Formula	System	Method	Remark	Maximum depth d_max of He below the topmost host atom (negative above it) [Å]	Minimum projectile–W separation during the impact [Å]	Maximum recoil energy of any W target atom [eV]
pristine W(100)	one impact of a neutral 8 eV He atom, incidence along the surface normal, lateral distance 1.29 Å to one W at the top and 1.64 Å to another W at the top, slab temperature 0 K	r²SCAN molecular dynamics	one trajectory, not a mean	-0.18	1.46	0.23